| compound | symmetry | functional | result |
|---|---|---|---|
| rock-salt YAs | Fm-3m | r2SCAN | shear modulus G 58 GPa; E-modulus 140 GPa |
| Li2SrAs2 | I4/mmm | HSEsol | calculated direct band gap 0.96 eV; theoretical density 4.20 g/cm³; E_compound − E_competing phases -9 meV/atom |